Computed values

DFT (LDA) gives monoclinic Cd2Zn4Mg3Se9 (Cm, No. 8) a calculated energy gap of 1.10 eV.